DFT results

With r²SCAN, we obtain for Pr3Al4Si6 (space group P-3m1) (remark: 4f moments left out) a magnetization M of 0.00 Bohr magnetons per atom. Calculations on K2CdP2O7 (space group P-421m) with r²SCAN yield a formation enthalpy of -2.32 eV/atom. With VASP (PBEsol with hybrid band edges), we obtain for germanium alloyed with 25% silicon and grown at 900 °C with 10^19.45 indium atoms per cubic centimeter (remark: in holes, at the solubility limit) a doping limit in cm⁻³ (log10) of 18.73. Calculations on TiW2Os3N2 (titanium tungsten osmium nitride) (space group P-3m1) with r²SCAN yield a formation enthalpy of -0.53 eV/atom. With a learned potential, on slabs that it relaxed and DFT didn't, we obtain for AgTe3 (space group P4/mmm) (face: (0 0 1)) a weighted surface energy ⟨γ⟩ from the Wulff construction (slabs optimised with an ML potential, not with DFT) of 0.36 J/m^2, a surface area share of the dominant form in the equilibrium morphology (slabs relaxed by ML potential, not DFT) of 56 %, a flatness of the Wulff construction from slabs optimized with a machine-learned interatomic potential and not with DFT of 1.12, an elongation of the Wulff construction from slabs optimized with a machine learning interatomic potential but not with DFT of 1, a Wulff particle sphericity Ψ (surface slabs relaxed by a machine-learning force field, not DFT) of 0.94 and an area fraction of {001} facets in the Wulff shape (MLIP-relaxed slabs, no DFT relaxation) of 0.0 %. With r²SCAN, we obtain for Na3VO4 (sodium vanadium oxide) (space group Pnma) (nonmagnetic calculation) a V/N of 12.3 Å3/atom. Calculations on 5 µm of 2H-AlN, doped to 3e16 cm⁻³ with PBE electron-phonon scattering with PBE bands corrected to HSE06, in an energy-diffusion equation yield an electron drift velocity at the onset of breakdown of 0.719 10⁷ cm/s. With GGA-PBE, we obtain for the (110) facet of La3Ge (lanthanum germanide) (space group Pm-3m) a work function of 2.48 eV.